{"formula": "YMgAl", "sg": "P-62m", "xc": "DFT (PBEsol)", "ΔEf [eV atom⁻¹]": -0.18}
{"formula": "ordered Cd0.75Hg0.25Pt", "sg": "I4/mmm", "xc": "DFT (r2SCAN)", "ΔEf [eV atom⁻¹]": -0.31}
{"formula": "MgNiAl2", "sg": "Cmcm", "xc": "DFT (r2SCAN)", "ΔEf [eV atom⁻¹]": -0.38}
{"formula": "GeIn4STe6", "sg": "P-3m1", "xc": "r2SCAN+rVV10", "ΔEf [eV atom⁻¹]": -0.34}
{"formula": "ordered InGaS2.5Se0.5", "sg": "C2", "xc": "PBEsol+D3(BJ)", "remark": "doubtful: it includes the strain energy of another functional's geometry", "ΔEf [eV atom⁻¹]": -0.69}
{"formula": "ordered Ba0.5Sr0.5PdAl2", "sg": "Amm2", "xc": "r2SCAN+SOC", "ΔEf [eV atom⁻¹]": -0.65}
{"formula": "RbKAgRhH6", "sg": "P3m1", "xc": "DFT (PBEsol)", "ΔEf [eV atom⁻¹]": -0.28}
{"formula": "In3AlPSb3", "sg": "R3m", "xc": "DFT (r2SCAN)", "ΔEf [eV atom⁻¹]": -0.26}
{"formula": "ordered Ba0.5Sr0.5Ge2As2", "sg": "P2/m", "xc": "r2SCAN+rVV10", "ΔEf [eV atom⁻¹]": -0.47}
{"formula": "Rb5InC2O6F2", "sg": "Pm", "xc": "DFT (PBEsol)", "ΔEf [eV atom⁻¹]": -1.88}
{"formula": "SrMg2O3", "sg": "Immm", "xc": "DFT-LDA", "ΔEf [eV atom⁻¹]": -3.06}
{"formula": "SrAg5Zn", "sg": "I-4m2", "xc": "DFT (PBEsol)", "ΔEf [eV atom⁻¹]": -0.15}